With MACE-MPA-0 (machine-learned potential), we obtain for Li substituting for In (6-fold site) in Pd2In3 in P-3m1 (1 in 18) a substitution energy of -0.23 eV.

With r²SCAN+rVV10, we obtain for the point defect $\mathrm{Ga_{Al}}$ in MnIr$_{3}$Al$_{2}$ in P$\bar{3}$m1 (substitution level 1/12) a substitution energy of 1.04 eV.

With vdW-DF-cx, we obtain for Ru substituting for Ir in LiSr3IrO6 in R-3c (1 in 4) (remark: doubtful: it includes the strain energy of another functional's geometry) a substitution energy of -0.77 eV.

Calculations on Ag substituting for Mg in MgMnP in P4/nmm (1 in 8) with PET-OMat-S (machine-learned potential) yield a substitution energy of 0.83 eV.